cubic ZnIn7 (Fm-3m, #225), magnesium-for-zinc substitution, sublattice concentration 1/4
functional: r2SCAN
lattice constant a: 9.273 Å
mean distance from the doped site to its 12 nearest neighbours: 3.309 Å
change in volume per atom: 0.581 %

hexagonal Y2CuGeBi (P63/mmc, #194), neutral yttrium vacancy, supercell of 30 atoms
functional: TASK
density of states within about 0.4 eV of the Fermi level: 0.312 states/eV per atom